Computed values

At the r²SCAN+rVV10 level, the (11-20) surface of MgY2GeO6 (space group R-3) (10.8 Å film) shows an ionization potential of 6.63 eV.

At the DFT (PBEsol) level, Si incorporated on the As sublattice (Si_As) in AsNiPt5 (space group Pmmm) (1 in 4) shows a mean density of states in a window of roughly ±0.4 eV centred on EF of 1.100 states/eV per atom, a net magnetic moment of the simulation cell (spin only) of 0.000 Bohr magnetons and a maximum atom-resolved spin moment of 0.681 Bohr magnetons.

According to DFT (r2SCAN), In3PSb2(11-20) surface (space group P-3m1) (6.0 Å film) has a mean density of states in a window of roughly ±0.2 eV centred on EF of 0.440 states/eV per atom.

At the PBEsol+D3(BJ) level, Sb incorporated on the Sn sublattice (Sb_Sn) in La4Sn3 (space group I-43d) (1 in 12) (remark: doubtful: it includes the strain energy of another functional's geometry) shows a substitution energy of -0.89 eV.